Task: estimate the r2SCAN+rVV10 with HSE06 band edges result for strontium germanate (11-1) deposited on YCuO2(10-10).
Answer: E_v(SrGeO3) - E_v(YCuO2) -2.94 eV and E_c(SrGeO3) - E_c(YCuO2) -1.60 eV

Task: estimate the r2SCAN+rVV10 result for strontium oxide (100) deposited on rubidium tetrafluoroaluminate (001).
Answer: interface separation energy 0.283 J m⁻², closest atomic contact across the interface 2.80 Å and dipole-induced potential shift at the interface 0.817 eV

Q: What does r2SCAN+rVV10 give for TmIn3(100) deposited on niobium(110), coincidence cell 3?
A: The interface separation energy is 2.89 J m⁻², the closest atomic contact across the interface is 2.93 Å and the contact potential difference Φ(TmIn3) − Φ(Nb) is -0.386 eV.

Q: What does r2SCAN+rVV10 with HSE06 band edges give for rubidium iodide (100) deposited on sodium chloride (100)?
A: The E_v(RbI) - E_v(NaCl) is 1.36 eV and the E_c(RbI) - E_c(NaCl) is -0.724 eV.

Task: estimate the r²SCAN result for AuNpN (space group P4/nmm).
Answer: formation energy from the elements -1.1 eV atom⁻¹

Q: What does r2SCAN+rVV10 give for P6/mmm SrPd5(0001) on Fd-3m LaRu2(111)?
A: The interface separation energy is 3.74 J m⁻², the closest atomic contact across the interface is 2.63 Å and the contact potential difference Φ(SrPd5) − Φ(LaRu2) is 2.27 eV.

Q: What does r2SCAN+rVV10 with HSE06 band edges give for indium fluoride (01-12) deposited on tungsten diselenide (0001)?
A: The E_v(InF3) - E_v(WSe2) is -5.41 eV and the E_c(InF3) - E_c(WSe2) is -0.386 eV.

Q: What does r2SCAN with hybrid band edges give for amorphous B0.7Y0.3O1.5 deposited on 4H-SiC (remark: a learned potential made the glass; this method failed a lab check: barrier for electrons)?
A: The E_c(B0.7Y0.3O1.5) - E_c(4H-SiC) is 1.94 eV.

Q: What does r²SCAN give for TiMnFe4 (space group P3m1)?
A: The K_0 is 96 GPa.

Task: estimate the r2SCAN+rVV10 result for gold(111) deposited on xenon(111).
Answer: closest atomic contact across the interface 3.61 Å and dipole-induced potential shift at the interface 0.586 eV

Task: estimate the r2SCAN+rVV10 with HSE06 band edges result for InGaO3(11-20) deposited on silver gallium selenide (101).
Answer: E_v(InGaO3) - E_v(AgGaSe2) -2.18 eV and E_c(InGaO3) - E_c(AgGaSe2) -0.274 eV

Task: estimate the r2SCAN+rVV10 with HSE06 band edges result for Rh(111) on Li3PO4(110) (lithiophosphate structure).
Answer: Schottky barrier height for electrons 4.64 eV

Q: What does r2SCAN+rVV10 with HSE06 band edges give for the zirconium disilicide (010)/strontium manganite (100) contact (remark: this method failed a lab check: a barrier's change between two metals on one substrate)?
A: The Schottky barrier height for electrons is -0.0157 eV and the Schottky barrier height for holes is 1.97 eV.

Task: estimate the r2SCAN+rVV10 result for the nickel(001)/rutile-structured titanium dioxide (100) interface (remark: this method failed a lab check: a work of adhesion's change between two substrates).
Answer: work of interfacial separation per unit area 1.48 J m⁻², adhesion work (no more than twice the surface energy of the metal) 1.48 J m⁻² and contact angle (CA) 119 °
Measurements on Ni on TiO2 find a work of adhesion of 1.76 J/m² (liquid metal, sessile drop).

Task: estimate the r2SCAN+rVV10 with HSE06 band edges result for bismuth indate (110) deposited on magnesium oxide (100).
Answer: E_v(BiInO3) - E_v(MgO) -0.0670 eV and E_c(BiInO3) - E_c(MgO) -2.92 eV

Q: What does r2SCAN+rVV10 give for sodium chloride (100) deposited on strontium hydride (001)?
A: The interface separation energy is 0.437 J m⁻², the closest atomic contact across the interface is 2.33 Å and the dipole-induced potential shift at the interface is 0.343 eV.

Q: What does r2SCAN+rVV10 give for tantalum(100) deposited on calcium peroxide (001)?
A: The closest atomic contact across the interface is 1.87 Å and the dipole-induced potential shift at the interface is -2.08 eV.

Q: What does the Wannier-Mott model (on r2SCAN's masses and permittivity) give for Zn2InSbO6 (space group R3) (remark: by the Wannier-Mott model)?
A: The calculated binding energy of the exciton associated with the optical gap is 0.15 eV.

Q: What does HSE give for Ba2S3 (space group I4_1md)?
A: The calculated bandgap energy is 2.6 eV.

Q: What does r2SCAN+rVV10 give for lead fluorobromide (001) deposited on strontium titanate (100)?
A: The interface separation energy is 0.318 J m⁻², the closest atomic contact across the interface is 2.89 Å and the dipole-induced potential shift at the interface is -0.101 eV.

Task: estimate the r2SCAN+rVV10 with HSE06 band edges result for the diiron boride (001)/strontium oxide (100) contact (remark: this method failed a lab check: a barrier's change between two metals on one substrate).
Answer: Schottky barrier height for electrons 0.688 eV and Schottky barrier height for holes 4.09 eV

Q: What does r2SCAN+rVV10 give for V3Sb(111) deposited on hexagonal molybdenum ditelluride (0001)?
A: The closest atomic contact across the interface is 2.74 Å and the dipole-induced potential shift at the interface is -0.583 eV.

Task: estimate the r2SCAN+rVV10 with HSE06 band edges result for a bilayer with zirconium disulfide on top of tin diselenide (remark: this method failed a lab check: barrier for holes).
Answer: E_v(SnSe2) - E_v(ZrS2) 0.456 eV

Task: estimate the r2SCAN+rVV10 result for CaGeN2(101) deposited on ferric oxide (10-11).
Answer: interface separation energy 3.05 J m⁻², closest atomic contact across the interface 1.80 Å and dipole-induced potential shift at the interface -2.71 eV